First-principles data

r²SCAN+rVV10 run on monoclinic CsLiCl2 in C2/c finished: centre of the filled Cs p states = -5.92 eV, height of the Cl p band's lower edge above the Cs p band's upper edge = 4.24 eV
r²SCAN run on cubic caesium hexafluorogermanate (Cs2GeF6) in Fm-3m finished: centre of the filled Cs p states = -3.83 eV